Calculations on La7Rh3 in P63mc (r2SCAN structure) with LAK + Boltzmann transport with a constant mean free path (remark: the same calculation in r2SCAN missed its lab check) yield an ordinary R_H (B ∥ a, B → 0, 295 K) of 2.38 ×10⁻¹⁰ m³/C, a weak-field ordinary Hall constant at 295 K for a c-axis field (positive if hole-like) of -1.41 ×10⁻¹⁰ m³/C and an ordinary R_H at 295 K (low-field limit, directional average, negative if electron-like) of 1.11 ×10⁻¹⁰ m³/C.
With LAK + Boltzmann transport with a constant relaxation time, we obtain for Li5Sn2 in R-3m (structure optimized with r2SCAN) (remark: the same calculation in r2SCAN missed its lab check on Hall coefficients for a constant mean free path) an ordinary R_H (B ∥ a, B → 0, 295 K) of 3.98 ×10⁻¹⁰ m³/C, a weak-field ordinary Hall constant at 295 K for a c-axis field (positive if hole-like) of 3.19 ×10⁻¹⁰ m³/C and an ordinary R_H at 295 K (low-field limit, directional average, negative if electron-like) of 3.72 ×10⁻¹⁰ m³/C.
Calculations on ordered Zr0.5Ti0.5Te2 in P2/m (structure optimized with r2SCAN, axes chosen so that a > c > b) with r2SCAN + SOC + Boltzmann transport with a constant relaxation time (remark: the same calculation in r2SCAN missed its lab check on Hall coefficients for a constant mean free path; without dispersion, so weakly bound layers or chains may lie too far apart; so anisotropic that a polycrystal's value can lie far from the mean) yield an ordinary R_H at 295 K (low-field limit, directional average, negative if electron-like) of 0.082 ×10⁻¹⁰ m³/C.
With r2SCAN + Boltzmann transport with a constant mean free path, we obtain for Cs5Cd2Tl11 in Amm2 (at the r2SCAN equilibrium geometry, lattice constants ordered a < c < b) (remark: this method missed its lab check; so anisotropic that a polycrystal's value can lie far from the mean) an ordinary R_H (B ∥ a, B → 0, 295 K) of 147 ×10⁻¹⁰ m³/C, an ordinary Hall coefficient for B ∥ b and ω_cτ ≪ 1 at 295 K (R_H < 0 for electrons) of 69.1 ×10⁻¹⁰ m³/C, a weak-field ordinary Hall constant at 295 K for a c-axis field (positive if hole-like) of 55.1 ×10⁻¹⁰ m³/C and an ordinary R_H at 295 K (low-field limit, directional average, negative if electron-like) of 90.4 ×10⁻¹⁰ m³/C.
Calculations on Li4RhH4 in I4/m (structure optimized with r2SCAN) with LAK + Boltzmann transport with a constant relaxation time (remark: the same calculation in r2SCAN missed its lab check on Hall coefficients for a constant mean free path; a component's sign depends on the scattering that is assumed) yield an ordinary R_H (B ∥ a, B → 0, 295 K) of 0.405 ×10⁻¹⁰ m³/C, a weak-field ordinary Hall constant at 295 K for a c-axis field (positive if hole-like) of -7.97 ×10⁻¹⁰ m³/C and an ordinary R_H at 295 K (low-field limit, directional average, negative if electron-like) of -2.39 ×10⁻¹⁰ m³/C.
With LAK + Boltzmann transport with a constant mean free path, we obtain for Zr5Sn3P in P63/mcm (r2SCAN structure) (remark: the same calculation in r2SCAN missed its lab check; a component's sign depends on the scattering that is assumed) an ordinary R_H (B ∥ a, B → 0, 295 K) of 8.84 ×10⁻¹⁰ m³/C, a weak-field ordinary Hall constant at 295 K for a c-axis field (positive if hole-like) of 0.065 ×10⁻¹⁰ m³/C and an ordinary R_H at 295 K (low-field limit, directional average, negative if electron-like) of 5.92 ×10⁻¹⁰ m³/C.
Calculations on Cu3Au-type Pd3Sn with RPBE + Boltzmann transport with electron-phonon scattering (remark: the same calculation in r2SCAN missed its lab check on Hall coefficients for a constant mean free path) yield an ordinary Hall effect (OHE) coefficient at 295 K (weak field, negative for electrons) of 89.5 ×10⁻¹⁰ m³/C and a μ_Hall (T = 295 K, e-ph scattering only) of 310 cm² V⁻¹ s⁻¹.
With r2SCAN + Boltzmann transport with a constant relaxation time, we obtain for V3S in I-42m (structure optimized with r2SCAN) (remark: this method missed its lab check on Hall coefficients for a constant mean free path) an ordinary R_H (B ∥ a, B → 0, 295 K) of -3.15 ×10⁻¹⁰ m³/C, a weak-field ordinary Hall constant at 295 K for a c-axis field (positive if hole-like) of -2.46 ×10⁻¹⁰ m³/C and an ordinary R_H at 295 K (low-field limit, directional average, negative if electron-like) of -2.92 ×10⁻¹⁰ m³/C.
Calculations on rock-salt ScAs in Fm-3m (r2SCAN structure) with r2SCAN + Boltzmann transport with a constant mean free path (remark: this method missed its lab check; the mean Hall coefficient's sign depends on the scattering that is assumed; the bands' parts of the mean Hall coefficient nearly cancel, so unequal scattering could change even its sign) yield an ordinary Hall effect (OHE) coefficient at 295 K (weak field, negative for electrons) of -6.21 ×10⁻¹⁰ m³/C.
With r2SCAN + Boltzmann transport with a constant relaxation time, we obtain for CaCu2Sn2 in C2/m (structure optimized with r2SCAN, axes chosen so that a > c > b) (remark: this method missed its lab check on Hall coefficients for a constant mean free path) an ordinary R_H at 295 K (low-field limit, directional average, negative if electron-like) of 1.60 ×10⁻¹⁰ m³/C.
Calculations on Hf3Cu4Si4 in Immm (r²SCAN geometry, a < b < c setting) with r2SCAN + SOC + Boltzmann transport with a constant relaxation time (remark: the same calculation in r2SCAN missed its lab check on Hall coefficients for a constant mean free path) yield an ordinary R_H (B ∥ a, B → 0, 295 K) of -0.875 ×10⁻¹⁰ m³/C, an ordinary Hall coefficient for B ∥ b and ω_cτ ≪ 1 at 295 K (R_H < 0 for electrons) of 2.79 ×10⁻¹⁰ m³/C, a weak-field ordinary Hall constant at 295 K for a c-axis field (positive if hole-like) of 7.87 ×10⁻¹⁰ m³/C and an ordinary R_H at 295 K (low-field limit, directional average, negative if electron-like) of 3.26 ×10⁻¹⁰ m³/C.
Calculations on Zr2Ni7 in C2/m (at the r2SCAN equilibrium geometry, lattice constants ordered a < c < b) with r2SCAN + SOC + Boltzmann transport with a constant mean free path (remark: the same calculation in r2SCAN missed its lab check) yield an ordinary R_H at 295 K (low-field limit, directional average, negative if electron-like) of 1.18 ×10⁻¹⁰ m³/C.
With LAK + Boltzmann transport with a constant relaxation time, we obtain for CaZnSi in P63/mmc (structure optimized with r2SCAN) (remark: the same calculation in r2SCAN missed its lab check on Hall coefficients for a constant mean free path; the mean Hall coefficient's sign depends on the scattering that is assumed) an ordinary R_H (B ∥ a, B → 0, 295 K) of 80.5 ×10⁻¹⁰ m³/C, a weak-field ordinary Hall constant at 295 K for a c-axis field (positive if hole-like) of 319 ×10⁻¹⁰ m³/C and an ordinary R_H at 295 K (low-field limit, directional average, negative if electron-like) of 160 ×10⁻¹⁰ m³/C.
With HSE06 + Boltzmann transport with a constant relaxation time, we obtain for IrO2 in P42/mnm (structure optimized with r2SCAN) (remark: the same calculation in r2SCAN missed its lab check on Hall coefficients for a constant mean free path) an ordinary R_H (B ∥ a, B → 0, 295 K) of 2.46 ×10⁻¹⁰ m³/C, a weak-field ordinary Hall constant at 295 K for a c-axis field (positive if hole-like) of -0.801 ×10⁻¹⁰ m³/C and an ordinary R_H at 295 K (low-field limit, directional average, negative if electron-like) of 1.37 ×10⁻¹⁰ m³/C.
Calculations on LuAuSi in P-6m2 (structure optimized with r2SCAN) with r2SCAN + SOC + Boltzmann transport with a constant relaxation time (remark: the same calculation in r2SCAN missed its lab check on Hall coefficients for a constant mean free path; the mean Hall coefficient's sign depends on the scattering that is assumed) yield an ordinary R_H (B ∥ a, B → 0, 295 K) of 30.0 ×10⁻¹⁰ m³/C, a weak-field ordinary Hall constant at 295 K for a c-axis field (positive if hole-like) of 82.2 ×10⁻¹⁰ m³/C and an ordinary R_H at 295 K (low-field limit, directional average, negative if electron-like) of 47.4 ×10⁻¹⁰ m³/C.
Calculations on Na2Tl in C2221 (at the r2SCAN equilibrium geometry, lattice constants ordered a < c < b) with r2SCAN + SOC + Boltzmann transport with a constant relaxation time (remark: the same calculation in r2SCAN missed its lab check on Hall coefficients for a constant mean free path; its Fermi surface is small, so slight doping could change this greatly) yield an ordinary R_H (B ∥ a, B → 0, 295 K) of -44.7 ×10⁻¹⁰ m³/C, an ordinary Hall coefficient for B ∥ b and ω_cτ ≪ 1 at 295 K (R_H < 0 for electrons) of -128 ×10⁻¹⁰ m³/C, a weak-field ordinary Hall constant at 295 K for a c-axis field (positive if hole-like) of -145 ×10⁻¹⁰ m³/C and an ordinary R_H at 295 K (low-field limit, directional average, negative if electron-like) of -106 ×10⁻¹⁰ m³/C.
With LAK + Boltzmann transport with a constant mean free path, we obtain for AuAl in P21/m (r2SCAN-optimized geometry with lattice parameters b < a < c) (remark: the same calculation in r2SCAN missed its lab check; a component's sign depends on the scattering that is assumed; so anisotropic that a polycrystal's value can lie far from the mean) an ordinary R_H at 295 K (low-field limit, directional average, negative if electron-like) of 0.641 ×10⁻¹⁰ m³/C.
With r2SCAN + SOC + Boltzmann transport with a constant mean free path, we obtain for NbPtGe in Pnma (r2SCAN-optimized geometry with lattice parameters b < a < c) (remark: the same calculation in r2SCAN missed its lab check) an ordinary R_H (B ∥ a, B → 0, 295 K) of 0.416 ×10⁻¹⁰ m³/C, an ordinary Hall coefficient for B ∥ b and ω_cτ ≪ 1 at 295 K (R_H < 0 for electrons) of -8.09 ×10⁻¹⁰ m³/C, a weak-field ordinary Hall constant at 295 K for a c-axis field (positive if hole-like) of -1.56 ×10⁻¹⁰ m³/C and an ordinary R_H at 295 K (low-field limit, directional average, negative if electron-like) of -3.08 ×10⁻¹⁰ m³/C.
With LAK + Boltzmann transport with a constant relaxation time, we obtain for YNiGa2 in Cmcm (at the r2SCAN equilibrium geometry, lattice constants ordered a < c < b) (remark: the same calculation in r2SCAN missed its lab check on Hall coefficients for a constant mean free path; so anisotropic that a polycrystal's value can lie far from the mean) an ordinary R_H (B ∥ a, B → 0, 295 K) of 0.799 ×10⁻¹⁰ m³/C, an ordinary Hall coefficient for B ∥ b and ω_cτ ≪ 1 at 295 K (R_H < 0 for electrons) of 2.96 ×10⁻¹⁰ m³/C, a weak-field ordinary Hall constant at 295 K for a c-axis field (positive if hole-like) of 3.79 ×10⁻¹⁰ m³/C and an ordinary R_H at 295 K (low-field limit, directional average, negative if electron-like) of 2.52 ×10⁻¹⁰ m³/C.
Calculations on Y4RuCd in F-43m (structure optimized with r2SCAN) with r2SCAN + SOC + Boltzmann transport with a constant mean free path (remark: the same calculation in r2SCAN missed its lab check) yield an ordinary Hall effect (OHE) coefficient at 295 K (weak field, negative for electrons) of 1.81 ×10⁻¹⁰ m³/C.
Calculations on α-MoSi2 in I4/mmm (r2SCAN structure) with HSE06 + Boltzmann transport with a constant relaxation time (remark: the same calculation in r2SCAN missed its lab check on Hall coefficients for a constant mean free path) yield an ordinary R_H (B ∥ a, B → 0, 295 K) of -10.7 ×10⁻¹⁰ m³/C, a weak-field ordinary Hall constant at 295 K for a c-axis field (positive if hole-like) of 74.2 ×10⁻¹⁰ m³/C and an ordinary R_H at 295 K (low-field limit, directional average, negative if electron-like) of 17.6 ×10⁻¹⁰ m³/C.
Calculations on BaNi2Ge2 in I4/mmm (structure optimized with r2SCAN) with r2SCAN + SOC + Boltzmann transport with a constant mean free path (remark: the same calculation in r2SCAN missed its lab check; so anisotropic that a polycrystal's value can lie far from the mean) yield an ordinary R_H (B ∥ a, B → 0, 295 K) of 1.95 ×10⁻¹⁰ m³/C, a weak-field ordinary Hall constant at 295 K for a c-axis field (positive if hole-like) of -0.014 ×10⁻¹⁰ m³/C and an ordinary R_H at 295 K (low-field limit, directional average, negative if electron-like) of 1.30 ×10⁻¹⁰ m³/C.
Calculations on HgIn in R-3m (structure optimized with r2SCAN) with r2SCAN + SOC + Boltzmann transport with a constant mean free path (remark: the same calculation in r2SCAN missed its lab check) yield an ordinary R_H (B ∥ a, B → 0, 295 K) of -0.357 ×10⁻¹⁰ m³/C, a weak-field ordinary Hall constant at 295 K for a c-axis field (positive if hole-like) of -0.407 ×10⁻¹⁰ m³/C and an ordinary R_H at 295 K (low-field limit, directional average, negative if electron-like) of -0.374 ×10⁻¹⁰ m³/C.
Calculations on Zr5Te4 in I4/m (r2SCAN structure) with r2SCAN + Boltzmann transport with a constant relaxation time (remark: this method missed its lab check on Hall coefficients for a constant mean free path; a component's sign depends on the scattering that is assumed) yield an ordinary R_H (B ∥ a, B → 0, 295 K) of 2.13 ×10⁻¹⁰ m³/C, a weak-field ordinary Hall constant at 295 K for a c-axis field (positive if hole-like) of 8.83 ×10⁻¹⁰ m³/C and an ordinary R_H at 295 K (low-field limit, directional average, negative if electron-like) of 4.37 ×10⁻¹⁰ m³/C.
With HSE06 + Boltzmann transport with a constant relaxation time, we obtain for ScCu4Sn in F-43m (structure optimized with r2SCAN) (remark: the same calculation in r2SCAN missed its lab check on Hall coefficients for a constant mean free path; the lattice has imaginary phonons at 295 K in one or more functionals) an ordinary Hall effect (OHE) coefficient at 295 K (weak field, negative for electrons) of -3.68 ×10⁻¹⁰ m³/C.
With PBEsol + Boltzmann transport with a constant mean free path, we obtain for orthorhombic PtSi in Pnma (r2SCAN structure, axes b < a < c) (remark: the same calculation in r2SCAN missed its lab check; the lattice has imaginary phonons at 295 K in one or more functionals; the mean Hall coefficient's sign depends on the scattering that is assumed) an ordinary R_H (B ∥ a, B → 0, 295 K) of 1.22 ×10⁻¹⁰ m³/C, an ordinary Hall coefficient for B ∥ b and ω_cτ ≪ 1 at 295 K (R_H < 0 for electrons) of -3.96 ×10⁻¹⁰ m³/C, a weak-field ordinary Hall constant at 295 K for a c-axis field (positive if hole-like) of 0.510 ×10⁻¹⁰ m³/C and an ordinary R_H at 295 K (low-field limit, directional average, negative if electron-like) of -0.746 ×10⁻¹⁰ m³/C.
Calculations on half-Heusler MgNiBi (structure optimized with r2SCAN) with PBEsol + Boltzmann transport with a constant relaxation time (remark: the same calculation in r2SCAN missed its lab check on Hall coefficients for a constant mean free path) yield an ordinary Hall effect (OHE) coefficient at 295 K (weak field, negative for electrons) of 1.80 ×10⁻¹⁰ m³/C.
With r2SCAN + SOC + Boltzmann transport with a constant relaxation time, we obtain for Zr5Sn3B in P63/mcm (structure optimized with r2SCAN) (remark: the same calculation in r2SCAN missed its lab check on Hall coefficients for a constant mean free path; the mean Hall coefficient's sign depends on the scattering that is assumed; so anisotropic that a polycrystal's value can lie far from the mean) an ordinary R_H (B ∥ a, B → 0, 295 K) of 1.58 ×10⁻¹⁰ m³/C, a weak-field ordinary Hall constant at 295 K for a c-axis field (positive if hole-like) of -1.86 ×10⁻¹⁰ m³/C and an ordinary R_H at 295 K (low-field limit, directional average, negative if electron-like) of 0.431 ×10⁻¹⁰ m³/C.
Calculations on ScNi2Si2 in I4/mmm (structure optimized with r2SCAN) with HSE06 + Boltzmann transport with a constant mean free path (remark: the same calculation in r2SCAN missed its lab check) yield an ordinary R_H (B ∥ a, B → 0, 295 K) of 1.07 ×10⁻¹⁰ m³/C, a weak-field ordinary Hall constant at 295 K for a c-axis field (positive if hole-like) of -0.103 ×10⁻¹⁰ m³/C and an ordinary R_H at 295 K (low-field limit, directional average, negative if electron-like) of 0.679 ×10⁻¹⁰ m³/C.
With HSE06 + Boltzmann transport with a constant mean free path, we obtain for La3Se4 in I-43d (structure optimized with r2SCAN) (remark: the same calculation in r2SCAN missed its lab check; without dispersion, so weakly bound layers or chains may lie too far apart) an ordinary Hall effect (OHE) coefficient at 295 K (weak field, negative for electrons) of -10.6 ×10⁻¹⁰ m³/C.
Calculations on AuCu3-type YSn3 in Pm-3m (r2SCAN structure) with r2SCAN + Boltzmann transport with a constant mean free path (remark: this method missed its lab check; the mean Hall coefficient's sign depends on the scattering that is assumed; the bands' parts of the mean Hall coefficient nearly cancel, so unequal scattering could change even its sign) yield an ordinary Hall effect (OHE) coefficient at 295 K (weak field, negative for electrons) of -0.511 ×10⁻¹⁰ m³/C.
With HSE06 + Boltzmann transport with a constant mean free path, we obtain for LaNiP in P63/mmc (r2SCAN structure) (remark: the same calculation in r2SCAN missed its lab check; so anisotropic that a polycrystal's value can lie far from the mean) an ordinary R_H (B ∥ a, B → 0, 295 K) of -6.91 ×10⁻¹⁰ m³/C, a weak-field ordinary Hall constant at 295 K for a c-axis field (positive if hole-like) of 1.58 ×10⁻¹⁰ m³/C and an ordinary R_H at 295 K (low-field limit, directional average, negative if electron-like) of -4.08 ×10⁻¹⁰ m³/C.